When the combined attack of HF and H₃O⁺ in aqueous solution that cleaves the Si–N bond at a SiH-NH vertex of the Si₄(NH)₆ cage (silicon nitride cluster model, H on the other vertices) (3 extra waters included explicitly, relative to the preassociated etchant at 1 M, direct path without adduct, other than the lowest found) is calculated with ωB97M-V/SMD//B3LYP-D4 (remark: this method missed its lab check; ωB97M-V's Si-N barriers are far below those from measured etch rates), the activation free energy at 25 °C (largest rise from the reactants or any earlier minimum) is 0.0 kJ/mol.

We ran PBE0-D3(BJ)/SMD//B3LYP-D4 on the aqueous oxidation of the Si-H bond of Si(OSiH3)2(SiH3)-H (a cluster model of silicon's native oxide) by peracetic acid (reactants plus 3 explicit H2O, etchant conc. 1 M, multistep oxidative route) (remark: this method missed its lab check) and found that its activation free energy at 25 °C (largest rise from the reactants or any earlier minimum) is 85.9 kJ/mol and its per-bond log10 TST rate (rate in s⁻¹) for 1 M etchant at T = 25 °C is -2.2.

We ran r2SCAN-D4/SMD//B3LYP-D4 on the aqueous cleavage of the Si-O bond of SiF2-O in the ring SiF2O(SiH2O)3 (a cluster model of SiO2) by water (helped by H3PO4) (3 extra explicit H2O, [etchant] = 1 M, associative pathway) (remark: this method missed its lab check) and found that its activation free energy at 25 °C (largest rise from the reactants or any earlier minimum) is 47.1 kJ/mol and its per-bond log10 TST rate (rate in s⁻¹) for 1 M etchant at T = 25 °C is 4.5.

We ran PBE0-D3(BJ)/SMD//B3LYP-D4 on NH₃-facilitated water attack on cluster-modeled InAs (In(OH)₂(H₂O)-AsH₂) with In-As bond rupture in an aqueous medium (3 further explicit waters, etchant at 1 mol/L, an alternative to the lowest path found, hydrolysis) (remark: this method missed its lab check; the metal has fewer neighbors than in many solids, so may react far more easily than its film; the metal may hold too few waters; ωB97M-V's barriers on metals are below measured ones) and found that its activation free energy at 25 °C (largest rise from the reactants or any earlier minimum) is 111.1 kJ/mol.

We ran LC-ωPBE-D3(BJ)/SMD//B3LYP-D4 on the breaking of the Ge-S bond in a cluster model of GeS₂, GeH₂(OH)-SGeH₃, on reaction with H₃PO₄ in the aqueous phase (direct reaction in 1 M etchant without forming an adduct, 3 extra explicit solvent waters) (remark: this method missed its lab check) and found that its activation free energy at 25 °C (largest rise from the reactants or any earlier minimum) is 85.2 kJ/mol and its per-bond log10 TST rate (rate in s⁻¹) for 1 M etchant at T = 25 °C is -2.1.

When the aqueous cleavage of the Si-Si bond of SiH(OH)2-SiH3 (a cluster model of silicon) by F⁻ (3 further explicit waters, etchant at 1 mol/L, associative path) is calculated with LC-ωPBE-D3(BJ)/SMD//B3LYP-D4 (remark: this method missed its lab check), the activation free energy at 25 °C (largest rise from the reactants or any earlier minimum) is 68.0 kJ/mol and the per-bond log10 TST rate (rate in s⁻¹) for 1 M etchant at T = 25 °C is 0.9.

When F⁻-induced Ge–Si bond scission in the SiGe model cluster Ge(OH)₃-SiH₃ in water (3 extra explicit H2O, [etchant] = 1 M, associative pathway) is calculated with DLPNO-CCSD(T)/CBS//B3LYP-D4 plus ωB97M-V/SMD solvation (remark: this method missed its lab check; ωB97M-V's barriers for Ge and SiGe are far above those from measured etch rates), the activation free energy at 25 °C (largest rise from the reactants or any earlier minimum) is 152.6 kJ/mol and the per-bond log10 TST rate (rate in s⁻¹) for 1 M etchant at T = 25 °C is -13.9.

We ran ωB97M-V/C-PCM//B3LYP-D4 on cleavage of the Si–C bond in SiF₃-CH₃, a molecular model of low-k organosilicate glass, by the F⁻ ion in water (3 additional explicit water molecules, 1 M etchant, associative pathway, not the lowest path found) (remark: this method missed its lab check; rough, as a constrained structure stands in for a saddle) and found that its activation free energy at 25 °C (largest rise from the reactants or any earlier minimum) is 127.5 kJ/mol.

When Si–O bond scission by water in the low-k SiOCH cluster model Si(OSiH₃)₂(CH₃)–OSiH₃ under aqueous conditions (associative pathway in pure water, 3 extra explicit H2O) is calculated with LC-ωPBE-D3(BJ)/SMD//B3LYP-D4 (remark: this method missed its lab check), the activation free energy at 25 °C (largest rise from the reactants or any earlier minimum) is 112.1 kJ/mol and the common logarithm of the transition-state theory (TST) rate per bond per second in pure water at 25 °C is -6.8.

When H₃PO₄-assisted hydrolysis of the Si–H bond of the silicon cluster model Si(SiH₃)₃-H in aqueous solution (direct reaction in 1 M etchant without forming an adduct, 3 extra explicit solvent waters) is calculated with ωB97M-V/C-PCM//B3LYP-D4 (remark: this method missed its lab check), the activation free energy at 25 °C (largest rise from the reactants or any earlier minimum) is 157.5 kJ/mol and the per-bond log10 TST rate (rate in s⁻¹) for 1 M etchant at T = 25 °C is -14.8.

We ran r2SCAN-D4/SMD//B3LYP-D4 on the aqueous cleavage of the Si-Si bond of SiH3-SiH3 (a cluster model of silicon) by OH⁻ with N(CH3)4⁺ (3 extra explicit H2O, [preassociated etchant] = 1 M, associative mechanism) (remark: this method missed its lab check) and found that its activation free energy at 25 °C (largest rise from the reactants or any earlier minimum) is 43.3 kJ/mol and its common logarithm of the transition-state theory (TST) rate per bond per second with 1 molar pre-associated etchant at 25 °C is 5.2.

When the rupture of the Ge–N linkage of Ge(OH)₃-NH₂, a molecular model of the oxidised germanium nitride surface, by the F⁻ anion in aqueous medium (3 extra explicit H2O, [etchant] = 1 M, associative pathway) is calculated with ωB97M-V/C-PCM//B3LYP-D4 (remark: this method missed its lab check), the activation free energy at 25 °C (largest rise from the reactants or any earlier minimum) is 31.3 kJ/mol and the per-bond log10 TST rate (rate in s⁻¹) for 1 M etchant at T = 25 °C is 7.3.